First-principles data

TiTaW (P3m1), (11-20) surface, 6.8 Å film
functional: HSE12s
work function: 4.78 eV

Ba1 Si2 Zn2 (I4/mmm), (100) face, 4.4 Å thick film
functional: HSE
work function: 2.88 eV

Ni1 Sc3 Zn2 (P4/mmm), (101) face, 12.3 Å thick film
functional: r²SCAN
work function: 3.21 eV

Sn1 Zr3 (Pm-3m), (111) face, 15.3 Å thick film
functional: HSE
work function: 4.05 eV